DFT results

We ran r2SCAN's bands with HSE06's correction to the gap (without spin-orbit coupling) on Cd2SiO4 in I-42m (temperature: 300, carriers: electrons, doping: 19) and found that its computed energy gap Eg of the underlying band structure is 3.39 eV.
We ran isotropic Eliashberg theory in PBEsol on HfZrN in P3m1 and found that its isotropic Migdal–Eliashberg critical temperature is 5.2 K.
We ran r²SCAN on ScZr3Ni2 intermetallic in Cmmm and found that its V/N is 18 Å^3/atom.
We ran r2SCAN+rVV10 on Na2MgSnS4 in P2/m and found that its net magnetization is 0.0 μB/atom.
We ran r²SCAN on Pt5SiH2 in P4/mmm and found that its computed E_gap is 0.0 eV.
We ran r²SCAN on Nb5B3C in Cmcm and found that its crystallographic density Dx is 7.60 g/cm^3, its cohesive energy per atom is 7.15 eV atom⁻¹ and its N(EF) is 0.353 per eV per atom.
When AgPbMgF5 in Pbcn is calculated with r²SCAN, the V/N is 13 Å^3/atom.
When sinhalite (MgAlBO4) is calculated with HSE, the computed E_gap is 8.3 eV.
We ran r²SCAN on CaMg4SiSb2 in R-3m and found that its V/N is 26 Å^3/atom.
We ran r²SCAN on the thallium strontium oxide Tl2SrO2 in P-3m1 (remark: without LO-TO splitting) and found that its ω_max(Γ) is 426 cm-1.
We ran GGA-PBEsol on LaAuSb2 in P4/nmm and found that its superconducting coherence length in the clean limit is 759 nm, its product λ⟨ω²⟩ of EPC constant and mean square phonon frequency is 66 meV², its relative spread of the superconducting gap Δk across the Fermi surface is 110 %, its defect-free London length λL is 55 nm and its logarithmic average phonon frequency ω_log is 9.1 meV.
We ran PBEsol, harmonic on Cr2UO6 in P-31m and found that its PBEsol frequency of the lowest zone-center optical mode (imaginary given as negative) is 194 cm-1, its highest Γ-point phonon frequency without LO-TO splitting (PBEsol) is 668 cm-1, its min ωph(q) over cell-doubling q (PBEsol, < 0 if imaginary) is 77 cm-1, its most negative imaginary-mode wavenumber calculated with the PBEsol functional (0 if none) is 0 cm-1, its upper edge of the PBEsol phonon spectrum is 679 cm-1 and its PBEsol mean phonon frequency ⟨ω⟩ is 356 cm-1.
When NiCuBe3Zn intermetallic in R3m is calculated with r²SCAN, the electrical resistivity of a square nanowire 8 nm wide at 300 K (r2SCAN) is 20.8 micro-ohm cm.
We ran HSE on LiSrLuN2 in P3m1 and found that its computed lowest direct bandgap is 3.42 eV.
When RbHTe in Pmc21 is calculated with r2SCAN+rVV10, the formation enthalpy is -0.6 eV atom⁻¹.
We ran r2SCAN with independent particles and HSE06's gap, at long wavelengths on NaSr4B3N6 in Im-3m (gap: HSE06, wavelength: 589, thickness: 500) and found that its long-wavelength refractive index (IPA) is 1.96 and its IPA birefringence Δn(0) in the static limit is 0.000.
When Fe3V3AsSe3 in R3m is calculated with r²SCAN, the net magnetization is 0.0 μB/atom.
When the sodium gallium oxide NaGaO2 in I-42d is calculated with HSE, the formation enthalpy is -1.9 eV atom⁻¹.
When MgTeO4 in I41md is calculated with r²SCAN, the formation enthalpy is -1.7 eV atom⁻¹.
When the rubidium lead fluoride RbPbF3 in R3c is calculated with r²SCAN, the net magnetization is 0.0 μB/atom.
When Zr3AsSe3 in P3m1 is calculated with r²SCAN, the crystallographic density Dx is 5.98 g/cm^3, the energy relative to the most stable decomposition products is 83 meV atom⁻¹, the cohesive energy per atom is 5.36 eV atom⁻¹ and the N(EF) is 0.64 per eV per atom.
When BaGe3 in P63/mmc is calculated with r²SCAN, the min. plasma freq. over all directions is 2.47 eV, the free-carrier plasma frequency along the direction where it is highest is 9.47 eV, the r.m.s. velocity on the Fermi surface is 11.05 10⁵ m/s, the resistivity–mean free path product is 18.4 10⁻¹⁶ Ω m², the resistivity–mean free path product along the most favorable axis is 8.2 10⁻¹⁶ Ω m² and the (ρλ)_max (worst axis) is 48.6 10⁻¹⁶ Ω m².
We ran a learned potential, harmonic, on a structure that the potential relaxed and DFT didn't on the scandium palladium silicide ScPd2Si2 in I4/mmm (element: Sc) and found that its wavenumber of the lowest-lying q = 0 optical phonon computed with an ML potential (negative for an unstable mode) is 88 cm-1, its highest zone-centre mode wavenumber from an ML force field neglecting LO/TO splitting is 513 cm-1, its phonon ω_min over cell-doubling q (ML potential, < 0 if imaginary) is 68 cm-1, its frequency of the most unstable phonon mode with a machine-learned interatomic potential (negative, or 0 if all modes are stable) is 0 cm-1, its highest phonon frequency from a machine-learned interatomic potential is 513 cm-1 and its average phonon frequency from a machine-learning interatomic potential is 213 cm-1.
We ran r2SCAN+rVV10 on Pb2CdO2I2 in C2/m and found that its formation enthalpy is -1.1 eV atom⁻¹.